{"compound": "Ge(C3H2O4)2(OH)2²⁻ (aq)", "system": "octahedral, singlet, ligand bound by 4 carboxyl O; ligand, in any protonation state: malonate", "method": "B3LYP-D4/C-PCM with no outer waters", "O-H bond length of the most positive H [Å]": 0.968, "zero-point energy [kJ/mol]": 360.5, "coordination number of Ge": 6}
{"compound": "aqueous [Pt(C3H4N2)(OH)4(H2O)]", "system": "octahedral, singlet, ligand bound by 1 ring N, protonated at ring N; ligand, in any protonation state: pyrazole", "method": "B3LYP-D4/C-PCM with no outer waters", "O-H bond length of the most positive H [Å]": 0.975, "zero-point energy [kJ/mol]": 401.5, "coordination number of Pt": 6}
{"compound": "Mn(C2H7O7P2)(H2O)4⁺ (aq)", "system": "octahedral, sextet, ligand bound by 2 phosphoryl O, protonated at alcohol O and phosphoryl O ×3; ligand, in any protonation state: 1-hydroxyethane-1,1-diphosphonate", "method": "B3LYP-D4/C-PCM with no outer waters", "O-H bond length of the most positive H [Å]": 0.975, "zero-point energy [kJ/mol]": 563.9, "coordination number of Mn": 6}
{"compound": "Bi(NO3)2(H2O)4⁺ (aq)", "system": "distorted dodecahedral, singlet, ligand bound by 4 O; ligand, in any protonation state: nitrate", "method": "B3LYP-D4/C-PCM with no outer waters", "O-H bond length of the most positive H [Å]": 0.973, "zero-point energy [kJ/mol]": 335.3, "coordination number of Bi": 8}